Calculations on MnRh₄In₃ [No. 123] with r²SCAN yield an enthalpy of formation of -0.54 eV/atom.